Within DFT (r2SCAN), Ag3Zn5Al3 (R3m, No. 160) is found to have a density ρ of 7.12 g/cm^3, an energy relative to competing phases of 37 meV atom⁻¹, an atomization energy per atom of 2.43 eV/atom and a Fermi-level density of states of 0.26 per eV per atom.
BiSbS3 (P21/m, No. 11) was studied in DFT (r2SCAN), where its density ρ equals 4.77 g/cm^3, its energy relative to competing phases equals 29 meV atom⁻¹ and its atomization energy per atom equals 3.07 eV/atom.
GaBF4 (I-42m) was studied in DFT (r2SCAN), where its density ρ equals 2.83 g/cm^3, its energy relative to competing phases equals 29 meV atom⁻¹ and its atomization energy per atom equals 4.71 eV/atom.
NaCaLuZn3O6 (P212121, No. 19) was studied in DFT (r2SCAN), where its density ρ equals 6.38 g/cm^3, its energy relative to competing phases equals 77 meV atom⁻¹ and its atomization energy per atom equals 4.71 eV/atom.
Within r²SCAN+rVV10, TeSe2 (P-3m1, No. 164) is found to have a density ρ of 5.76 g/cm^3, an energy relative to competing phases of 12 meV atom⁻¹ and an atomization energy per atom of 2.64 eV/atom.
Na2Sr5LaPt2 (C2, No. 5) (no spin) was studied in DFT (r2SCAN), where its density ρ equals 3.93 g/cm^3, its atomization energy per atom equals 3.02 eV/atom and its Fermi-level density of states equals 0.528 per eV per atom.
Experiment gives GeSeS (α) a density of 4 g/cm³. GeSeS (I212121, No. 24) was studied in DFT (r2SCAN), where its density ρ equals 3.87 g/cm^3, its energy relative to competing phases equals 10 meV atom⁻¹ and its atomization energy per atom equals 3.47 eV/atom.
Li4C4As (P21/m, No. 11) was studied in DFT-PBEsol, where its density ρ equals 2.32 g/cm^3, its energy relative to competing phases equals 60 meV atom⁻¹ and its Fermi-level density of states equals 0.25 per eV per atom.